r2SCAN meta-GGA run on Al6 Ca1 Pt4 (P-6m2) finished: cell volume per atom = 16.7 Å³ per atom
r2SCAN+rVV10 run on Cl2 Te1 Tl4 (I-42d) finished: density of states effective mass for electrons = 0.83 m0, effective DOS Nc (T = 300 K) = 1.9e+19 per cm³, energy offset of the second conduction band from the first = 0.43 eV, hole effective mass = 0.73 m0, effective hole mass for density of states calculations = 1.9 m0, Nv at 300 K = 6.3e+19 per cm³
r2SCAN meta-GGA run on C3 In3 Nb4 Y2 (C2/c) finished: Drude plasma frequency = 2.16 eV, RMS Fermi velocity = 2.69 ×10⁵ m/s, interconnect figure of merit ρλ = 30.6 ×10⁻¹⁶ Ω m², lowest free-carrier plasma energy = 1.77 eV, highest plasma frequency ωp in any direction = 2.52 eV, resistivity × MFP along the best axis = 23.6 ×10⁻¹⁶ Ω m²
r2SCAN meta-GGA run on Sc2Co3Ge4 (Cmce) finished: EFG Vzz (Sc) = -2.06 ×10²¹ V/m², Sc quadrupolar asymmetry parameter ηQ = 0.72, Sc quadrupolar coupling magnitude = 11.0 MHz, frequency of the uppermost Sc NQR line = 2.22 MHz
r2SCAN+rVV10 run on C11H9FN2O2 (P-1) finished: linear pressure coefficient of Eg = -96.3 meV/GPa, computed volume deformation potential of the band gap aV = 1.46 eV, computed volume deformation potential of the minimum direct band gap = 1.46 eV, bulk modulus = 15.2 GPa
r2SCAN+rVV10 run on Bi1 In3 Te6 (P21/m) finished: C44 = 17.2 GPa, C55 = 7.1 GPa, C66 = 5.7 GPa, C15 = -4.7 GPa, C25 = -0.5 GPa, C35 = -0.7 GPa
r2SCAN+U+rVV10 shifted to the HSE06 gap run on Cl6 Mn1 Na2 Rb1 (P1) finished: computed absorption onset relative to the band gap = 0.07 eV, optical absorption edge at 10 μm⁻¹ (direct transitions only) = 2.69 eV, optical absorption coefficient for vertical transitions at a wavelength of 589 nm = 0.00 per μm, photovoltaic efficiency limit of a 0.5 μm film from direct optical transitions = 17.0 %
r2SCAN+U run on RbCeCu2F8 (I422) finished: net spin moment = 0.08 μB per atom
r2SCAN+rVV10 run on K2 Pb1 Pu1 S4 (P2/m) finished: energy offset ΔE to the next same-spin valence band = 0.34 eV
r2SCAN meta-GGA run on Ca3 Ga1 Ge3 (Imm2) finished: ρλ figure of merit along the worst transport axis = 80.9 ×10⁻¹⁶ Ω m²
r2SCAN meta-GGA run on K2Hf(PO4)2 (P-3) finished: Hf quadrupolar coupling magnitude = 42.7 MHz, frequency of the uppermost Hf NQR line = 9.15 MHz, EFG Vzz (P) = -2.83 ×10²¹ V/m², P quadrupolar asymmetry parameter ηQ = 0.00
r2SCAN meta-GGA run on Al1 Ga1 Sn1 (P21/m) finished: shortest Ga–Al bond length = 2.74 Å, shortest Al–Sn bond length = 2.94 Å
r2SCAN meta-GGA run on AcCH (C2/m) finished: E_form = -0.48 eV/atom
r2SCAN meta-GGA run on Co1 Mn2 Pt9 (P4/mmm) finished: μ_Mn = 4.07 μB, μ_Co = 2.36 μB
r2SCAN meta-GGA run on La3 Ni4 O2 P4 (I4/mmm) finished: avg. Bader vol. (La) = 19.7 Å^3, avg. Bader vol. (Ni) = 12.1 Å^3, avg. Bader vol. (P) = 19.7 Å^3, avg. Bader vol. (O) = 13.0 Å^3
r2SCAN meta-GGA run on Ca1 F4 Zn1 (P21/c) finished: shortest Zn–F bond length = 1.94 Å, shortest Ca–F bond length = 2.21 Å
r2SCAN meta-GGA run on Ca2 Ir3 Rh1 Si4 (P-4m2) finished: Drude plasma frequency = 4.11 eV, RMS Fermi velocity = 5.02 ×10⁵ m/s, interconnect figure of merit ρλ = 16.0 ×10⁻¹⁶ Ω m², lowest free-carrier plasma energy = 2.09 eV, highest plasma frequency ωp in any direction = 4.81 eV, resistivity × MFP along the best axis = 11.8 ×10⁻¹⁶ Ω m²
r2SCAN+U+rVV10 shifted to the HSE06 gap run on Br4 Cr1 Tl1 (C2/c) finished: refractive index at 589 nm at 43° to the c axis = 2.29, refractive index n along [010] at λ = 589 nm = 2.31, refractive index n at 17° from [100] (λ = 589 nm) = 2.35
r2SCAN meta-GGA run on Ag1 Au1 Zn1 Zr1 (F-43m) finished: unscreened free-carrier plasma energy ħω_p = 4.26 eV, energy of the lowest plasmon mode = 12.90 eV, threshold photon energy ħω_ib for interband absorption = 0.40 eV, plasmonic figure of merit −ε′/ε″ at 633 nm = 0.04, solar absorptance of an opaque sample = 47 %, luminous transmittance of a 10 nm thick film = 33 %
r2SCAN meta-GGA run on Cs1 H6 Mn1 Rb2 (Fm-3m) finished: 5p-projected electron count per Cs site in the occupied bands = 5.9, band center ε_5p − EF of occupied Cs states = -11.13 eV, 4p-projected electron count per Rb site in the occupied bands = 6.0, band center ε_4p − EF of occupied Rb states = -13.57 eV, 3d-projected electron count per Mn site in the occupied bands = 5.7, band center ε_3d − EF of occupied Mn states = -3.37 eV
r2SCAN meta-GGA run on TbMn2Si2 (I4/mmm) finished: nearest-neighbour Si–Si distance = 2.40 Å, shortest Mn–Si bond length = 2.45 Å, shortest Tb–Si bond length = 3.05 Å
r2SCAN shifted to the HSE06 gap run on Cu1 In1 S8 V4 (I-4m2) finished: computed absorption onset relative to the band gap = 0.03 eV, optical absorption edge at 10 μm⁻¹ (direct transitions only) = 1.71 eV, optical absorption coefficient for vertical transitions at a wavelength of 589 nm = 21 per μm, photovoltaic efficiency limit of a 0.5 μm film from direct optical transitions = 29.4 %
r2SCAN+U run on Cl6 Cs1 K1 Pu1 (Cc) finished: shortest Pu–Cl bond length = 2.60 Å, shortest K–Cl bond length = 3.31 Å, shortest Cs–Cl bond length = 3.50 Å
r2SCAN+rVV10 run on UBiSb (P4/nmm) finished: Drude plasma frequency = 2.80 eV, RMS Fermi velocity = 4.03 ×10⁵ m/s, interconnect figure of merit ρλ = 29.6 ×10⁻¹⁶ Ω m², lowest free-carrier plasma energy = 1.38 eV, highest plasma frequency ωp in any direction = 3.29 eV, resistivity × MFP along the best axis = 22.0 ×10⁻¹⁶ Ω m²